First-principles data

formula  symmetry  case  method  remark  result
molecular O2 interstitial defect in amorphous InZnO (In/Zn = 2/1)  -  at a site beside a void where it rests at charge 0 as a triplet O2 molecule, with O bonded to Zn at 2.18 Å, In at 2.62 Å, and O bonded to In at 2.59 Å  r2SCAN  a learned potential made the glass; not checked against measurements, and a related check on crystals missed; one site in one model; includes a lasting rearrangement of the glass; in a larger cell the conduction band may take its electrons  transition level below conduction band (-1/-2) -0.20 eV
the aqueous cleavage of the P-O bond of [PH(O)(OH)-OPH(O)2]⁻ by water  -  3 further explicit waters, in pure water, direct path with no adduct  DLPNO-CCSD(T)/CBS//B3LYP-D4 plus ωB97M-V/SMD solvation  this method missed its lab check  Gibbs energy barrier at 25 °C (largest rise from the reactants or any minimum reached first) 100.1 kJ/mol; log10 of the Eyring rate per bond in s⁻¹ (25 °C, in pure water) -4.7
amorphous gallium-zinc oxide (1:1 Ga:Zn)  -  Zn atom (neighbours O at 2.00, 2.01, 2.02, 2.19 and 2.45 Å; H at 1.72 Å; nearest metal Ga at 2.95 Å; 1.72 Å from the defect) at interstitial H (charge 0; as H on metal; nearest metals Zn at 1.7 Å, Zn at 1.8 Å, Ga at 3.2 Å, Ga at 3.3 Å and Ga at 3.3 Å)  r2SCAN  a learned potential made the glass; the structure isn't a minimum in HSE06; the isotropic part lacks core polarization; this form is never the stable one in HSE06  isotropic ⁶⁷Zn hyperfine coupling -36.4 MHz; principal ⁶⁷Zn hyperfine value (smallest in size) -16.9 MHz; principal ⁶⁷Zn hyperfine value (middle in size) -36.2 MHz; principal ⁶⁷Zn hyperfine value (largest in size) -56.0 MHz
gaseous Mo(iPrCp)2H⁻  -  singlet, anion of: hydridobis(isopropylcyclopentadienyl)molybdenum  ωB97X-D3(BJ)  -  Hirshfeld charge on the Mo atom 0.28 e; least positive Hirshfeld charge on one isopropylcyclopentadienyl ligand -0.58 e; most positive Hirshfeld charge on one isopropylcyclopentadienyl ligand -0.56 e; Hirshfeld charge on the lone H on the central Mo -0.14 e
clean (100)-oriented TiN surface  -  reaction Ru(chd)(CO)3 → C9H7O3Ru* + H* (by C-H scission, with the H going to the surface's N; Ru(chd)(CO)3 = tricarbonyl(1,3-cyclohexadiene)ruthenium), in-plane cell area 1.16 nm²  optB88-vdW//r2SCAN+rVV10  r2SCAN+rVV10 missed its lab check on barriers  activation barrier (from the adsorbed state) 1.36 eV; transition-state energy (relative to the separated reactants) 0.02 eV
unsupported 6-cation-layer (010) slab cleaved from ferroelectric o-ZrO2 (Pca21)  -  polar axis [001], NH occupying surface O sites at a coverage of 1 per 27 Å² on each face  HSE06 on r2SCAN+rVV10 geometries  not checked against measurements  surface energy (mean of both faces, relative to the crystal and free NH3 and H2O at 0 K) 2.45 J/m²; energy relative to the bulk monoclinic (P21/c) phase and free NH3 and H2O at 0 K 746.6 meV per cation; energy of the crystal that it was cut from relative to the bulk monoclinic (P21/c) phase 62.7 meV per cation; energy change from the bare film (per O replaced by NH, taking up NH3 and giving off H2O, negative if favorable) 1.183 eV
alpha-quartz SiO2  No. 154  defect pair of an O self-interstitial and a Ge-on-Si substitution, charge +1, spin 1/2, about C1 symmetry, nucleus: O with 2 Si at 1.59 to 1.63 Å, 3.17 Å from the atom with the most spin  r2SCAN on HSE06 geometries  in a test radical the isotropic part was over 25% off the all-electron value  isotropic ¹⁷O hyperfine coupling a -8.98 MHz; axial ¹⁷O hyperfine coupling b (A∥ = a + 2b) -5.68 MHz
VSi2  No. 180  isolated [2-1-10] nanowire with a diameter of 0.65 nm, made, 12 atoms/cell, cell formula V4Si8  r2SCAN  partly reconstructed from the ideal cut; magnetic here, unlike the bulk, perhaps spuriously  mean change in bond length on relaxing from the ideal cut 3.3 %; largest distance between nuclei across the wire 5.6 Å
gaseous i-C3F7  -  name: heptafluoroisopropyl radical  ωB97M-V without VV10//ωB97X-D3(BJ)  not checked against measurements  mean static electronic polarizability 6.56 Å³
4H-SiC (P63mc) doped with gallium to 1.3×10²¹ cm⁻³ (2.78% of the silicon sites)  -  neutral dopant in a periodic supercell, hexagonal site with 4 C neighbors, undoped r2SCAN lattice parameters, 3m site symmetry, without SOC  r2SCAN  the same calculation in HSE06 missed its lab check; another form is close in energy, and other methods may prefer it  optical effective mass (undoped host with as many holes in rigid bands) 1.07 m_e; unscreened plasma energy (undoped host with as many holes in rigid bands) 1.32 eV
oxidation of the Si–Ge bond in the SiGe cluster model SiH(OH)2-GeH3 by H2O2 in aqueous solution  -  explicit solvation by 3 extra waters, 1 molar etchant, oxidation in more than one elementary step  ωB97M-V/C-PCM//B3LYP-D4  this method missed its lab check; the change with temperature is unreliable; ωB97M-V's barriers for Ge and SiGe are far above those from measured etch rates  log10 of the Eyring rate per bond in s⁻¹ (80 °C, 1 mol/L of etchant) -2.0
W  Im-3m  Ge on W's site  r2SCAN  the same calculation in PBEsol missed its lab check  relaxation volume -1.4 Å³; slope of the formation energy with tensile biaxial strain in the (110) plane 33 meV/%; slope of the formation energy with tensile strain under uniaxial stress along [100] 13 meV/%
La/Sc co-doped SrTiO3 perovskite (4 La replacing Sr and 4 Sc replacing Ti per 8 f.u.)  -  stress-free P1 structure, one SQS configuration, axes of the pseudocubic cell with a ≤ b ≤ c  LDA  the same calculation in PBEsol on the r2SCAN+rVV10 structure missed its lab check  optical permittivity along a 5.43; optical permittivity along b 5.44; optical permittivity along c 5.51
gaseous Ta(NtBu)H3⁺  -  doublet, rearranged, cation of: (tert-butylimido)trihydridotantalum  ωB97X-D3(BJ)  -  Hirshfeld charge on the Ta atom 0.92 e; Hirshfeld spin population on the Ta atom 0.97
aqueous cleavage of the Si-O bond of SiF-O at a corner of the cube Si8O12, whose other corners bear H (a cluster model of SiO2) by H3PO4  -  extra explicit waters: 3, etchant: 1 M, mechanism: associative  ωB97M-V/SMD//B3LYP-D4  this method missed its lab check  Gibbs energy barrier at 25 °C (largest rise from the reactants or any minimum reached first) 77.7 kJ/mol; log10 of the Eyring rate per bond in s⁻¹ (25 °C, 1 mol/L of etchant) -0.8; log10 of the second-order Eyring rate constant per bond in L mol⁻¹ s⁻¹ (25 °C, dilute limit) -0.8
corundum (Al2O3)  -  O self-interstitial, charge -1, spin 1/2, about C2 symmetry, nucleus: Al with 6 O at 1.82 to 2.02 Å, 3.95 Å from the atom with the most spin, mean of 2 alike  r2SCAN on HSE06 geometries  this charge is never the stable one; the isotropic part lacks core polarization  isotropic ²⁷Al hyperfine coupling a 10.6 MHz; axial ²⁷Al hyperfine coupling b (A∥ = a + 2b) 1.14 MHz
acetylacetone (enol) adsorbed on Si(100)-(2×1), with one OH and one H on each dimer, and every OH on the same side of the row  -  0.85 intact molecules per nm²  r2SCAN+rVV10  at best metastable, as a reacted form is lower in r2SCAN+rVV10  net Bader charge on the adsorbate 0.03 e; vacuum level shift on adsorption -0.52 eV
an isolated pair of neutral Na and Ti atoms  -  lowest electronic state found, relative to the separate atoms  scalar-relativistic Hartree-Fock  not checked against measurements  interaction energy (0.9 Å apart) 89.79 eV; interaction energy (1 Å apart) 62.62 eV; interaction energy (1.1 Å apart) 42.70 eV; interaction energy (1.2 Å apart) 28.91 eV; interaction energy (1.3 Å apart) 19.48 eV; interaction energy (1.4 Å apart) 13.39 eV
non-crystalline HfO2 with 6.7 surface OH groups per square nanometer  -  reaction HfCl4 → HfCl3* + Cl* at a full inhibitor layer of benzenethiol (bound by PhSH + OH* → C6H5S* + H2O; 4.2 per nm²), less one molecule per cell,, in-plane cell area 1.19 nm²  r2SCAN+rVV10  one patch of a glass that a learned potential made  Bader charge of the reacting O atom at the transition state -1.40 e; Bader charge of the reacting Cl atom at the transition state -0.72 e
gaseous InBr3  -  name: indium tribromide  r2SCAN-D4//ωB97X-D3(BJ)  not checked against measurements  vertical ionization energy 10.13 eV; adiabatic ionization energy 10.01 eV; vertical electron affinity 1.30 eV; adiabatic electron affinity 2.53 eV; anion vertical detachment energy 3.35 eV
beta-Ga2O3  C2/m  As on Ga's site, on the 4i site with 6 O neighbours at a mean 2.00 Å, with the pure elements as reservoirs  rev-vdW-DF2 with HSE06 band edges  not checked against measurements  formation energy with Fermi level in mid gap 2.03 eV; most stable charge with Fermi level in mid gap 2 e
Mo(CO)6 adsorbed on Mo(321)  -  -  optB88-vdW//rev-vdW-DF2  the same calculation in rev-vdW-DF2 missed its lab check on binding energies; some starts fell apart, so it may be short-lived  harmonic free energy of adsorption at 10 Pa (200 °C) -3.50 eV; harmonic free energy of adsorption at 10 Pa (300 °C) -3.17 eV; harmonic free energy of adsorption at 10 Pa (400 °C) -2.84 eV
the aqueous oxidation of the Si-H bond of Si(SiH3)3-H (a cluster model of silicon) by H2O2 with HF  -  3 further explicit waters, etchant at 1 mol/L, its parts already together, one-step oxidation  LC-ωPBE-D3(BJ)/SMD//B3LYP-D4  this method missed its lab check  Gibbs energy of the reactant complex relative to the separated reactants (25 °C) 21.6 kJ/mol; Gibbs energy of the transition state relative to the separated reactants (Si-O forms, H-O forms, Si-H breaks, O-O breaks and 4 H transfers, 25 °C) 182.0 kJ/mol; Gibbs energy of the product complex relative to the separated reactants (25 °C) -384.4 kJ/mol
ordered GeSe0.75S0.25  No. 2  C-on-Ge substitution, alloy with ordered site occupancy, 2i crystallographic site with 3 adjacent selenium atoms, 2.55 Å away on average  HSE06  -  emission width at 300 K (electron capture at charge +1) 0.33 eV